[r²SCAN] Ge7Si (P-43m): unit-cell edge length a = 5.641 Å, D_calc = 4.964 g cm⁻³, average nearest-neighbor distance ⟨d_NN⟩ = 2.428 Å